compound & system & functional & remark & initial-state O 1s core-level shift (CLS) from the mean O binding energy in the defect-free film [eV] & initial-state oxygen 1s core-electron binding energy minus that of the same atom without the defect [eV] \\
\hline
InGaZnO4 quenched into the amorphous state at 270 K ps⁻¹ & O atom (bonded to 3 In and 1 Ga; 3.09 Å from the defect) at interstitial H (charge -1; as a hydroxyl; nearest metals In at 2.5 Å, In at 2.5 Å, In at 2.8 Å, Zn at 2.8 Å and In at 3.0 Å) & r2SCAN & not checked against measurements; a learned potential made the glass; metals trap two of the electrons, and in HSE06 such forms are almost never as stable as charge +1; without the cell's charged background, about 0.2 eV higher per unit of positive charge; with the core hole its sign may differ & 0.74 & -0.25 \\